| formula | symmetry | method | formation energy [eV/atom] |
|---|---|---|---|
| Ag2In2Se3Te | C2 | r2SCAN | -0.5 |
| trigonal Al$_2$C$_2$Sr | P$\bar{3}$m1, trigonal | PBEsol | -0.1 |
| tetragonal Cu$_2$MoRh | P4/mmm, tetragonal | WC | 0.3 |
| tetragonal Pd$_3$Sc$_2$Y | P4/mmm, tetragonal | r²SCAN+rVV10 | -0.9 |
| cubic Co$_4$NiTi$_3$ | Im$\bar{3}$m, cubic | PET-OMat-S (machine-learned potential) | -0.3 |
| hexagonal CaO$_3$Pd | P6$_3$mc, hexagonal | MS1 | -1.5 |
| tetragonal In$_4$NiRh$_2$ | I4/mmm, tetragonal | r²SCAN+rVV10 | -0.3 |
| orthorhombic AgBr$_3$ClRb$_2$ | Amm2, orthorhombic | PBEsol | -1.3 |
| AuRhO2 | P63/mmc | SevenNet-l3i5 (machine-learned potential) | -0.5 |
| In4GeSb2Te | I-42m | r2SCAN | -0.2 |
| FrLiZnTeSe | C2221 | PET-MAD-S 1.6+D3(BJ) (machine-learned potential) | -1.1 |
| Na4BaAs2 | R-3m | vdW-DF-cx | -0.7 |